DFT results

Within PBE, HfZrO₄ in P2₁/m (biaxially strained by +2% in the (001) plane, cell otherwise fixed) is found to have a conduction-band effective mass of 0.87 m₀. Within PBE, a 2D sheet of GaTe is found to have a conduction-band effective mass of 0.29 m₀. Mg₃Zn₅O₈ in P3m1 (strained +1.5% in shear between [112̄0] and [0001]) was studied in PBE, where its conduction-band effective mass equals 0.23 m₀. GeInSb₃S₇ in P3m1 was studied in r2SCAN+rVV10, where its conduction-band effective mass equals 0.25 m₀. Within PBEsol, Cd₅MgS₃Se₃ in P3m1 is found to have a conduction-band effective mass of 0.10 m₀. La₂PbTiO₆ in R3̄ (biaxial ε_∥ = +2.4%, (0001) plane) was studied in PBE, where its conduction-band effective mass equals 2.57 m₀. Within PBEsol, InAl₄N₅ in R3̄m (biaxially strained by -2.25% in the (0001) plane, cell otherwise fixed) is found to have a conduction-band effective mass of 0.55 m₀. Within rev-vdW-DF2, ScGe2SbTe5 in P3m1 (-1.5% biaxial strain in the (0001) plane) (remark: doubtful) is found to have a conduction-band effective mass of 0.62 m₀. Mg₅ZnSe₆ in P4/mmm was studied in LDA, where its conduction-band effective mass equals 0.30 m₀. Sc₂InAl₂N₅ in Immm (+3% [100] uniaxial strain) was studied in r2SCAN, where its conduction-band effective mass equals 0.70 m₀. Tl₃SbO₃ in R3m was studied in PBE, where its conduction-band effective mass equals 0.60 m₀. Within MS2, In₂GaAlN₄ in P3m1 (biaxial ε_∥ = +1%, (0001) plane) is found to have a conduction-band effective mass of 0.09 m₀. SnGeSi₂O₈ in Pm (pressurized to 7.5 GPa) was studied in PBE+D3(BJ), where its conduction-band effective mass equals 0.32 m₀. Within r2SCAN, TiSiO₄ in Pmn2₁ (lattice parameters set to SnSiO₄ values) is found to have a conduction-band effective mass of 1.68 m₀. tetragonal KNbO₃ (-0.75% [110] uniaxial strain) was studied in LDA (remark: doubtful), where its conduction-band effective mass equals 0.40 m₀. In experiments on TiO2 (anatase, I41/amd), the electron mass is 1 m_e (approximate). Within PBE, TiO₂(B) in C2/m is found to have a conduction-band effective mass of 2.03 m₀. Mg₇S₄Se₃ in R3m was studied in PBEsol, where its conduction-band effective mass equals 0.23 m₀. Within r2SCAN, GaAl2BAs4 in Cm (+0.8% uniaxial strain along [100]) is found to have a conduction-band effective mass of 0.20 m₀. Within PBE, In₂SeS in Pmn2₁ (biaxially strained by +1.6% in the (001) plane, cell otherwise fixed) (remark: doubtful) is found to have a conduction-band effective mass of 0.50 m₀. Sr2HfSnO6 in P4/mmm was studied in PBE (remark: doubtful), where its conduction-band effective mass equals 0.31 m₀. Ca₂OS in P4̄m2 was studied in rev-vdW-DF2, where its conduction-band effective mass equals 0.54 m₀. Within r2SCAN, Ti2Si3C5 in R3m (+0.8% uniaxial strain along [1-100]) (remark: doubtful) is found to have a conduction-band effective mass of 0.75 m₀. Experiment gives unstrained SnO2 (P42/mnm) an electron mass of 0.3 m_e (density-of-states). rutile SnO₂ in P4₂/mnm (biaxial ε_∥ = -0.8%, (001) plane) was studied in revTPSS, where its conduction-band effective mass equals 0.18 m₀. Within rev-vdW-DF2, ZnSnTe₂ in P6̄m2 (remark: doubtful: the gap is so narrow that the bands may be inverted) is found to have a conduction-band effective mass of 0.49 m₀. Within PBE, Ca₂PbZrO₆ in Fm3̄m (remark: doubtful) is found to have a conduction-band effective mass of 0.37 m₀. Within r2SCAN, Na₂TaNbO₆ in P4mm (remark: doubtful) is found to have a conduction-band effective mass of 0.45 m₀. BaBiO₂Cl in Cmcm (biaxial ε_∥ = -2%, (001) plane) was studied in PBE+D4, where its conduction-band effective mass equals 0.70 m₀. Within PBE, HfTi₃O₈ in Pm (biaxial ε_∥ = +2%, (001) plane) is found to have a conduction-band effective mass of 1.12 m₀. YInF₆ in P4/mmm was studied in LDA, where its conduction-band effective mass equals 0.56 m₀. Within PBE, BaSrHf₂O₆ in R3m is found to have a conduction-band effective mass of 0.47 m₀. corundum (Al₂O₃) (biaxial ε_∥ = -1.2%, (0001) plane) was studied in PBEsol, where its conduction-band effective mass equals 0.38 m₀. Within rev-vdW-DF2, PbMgS₂ in R3m (pressurized to 1.5 GPa) is found to have a conduction-band effective mass of 0.53 m₀.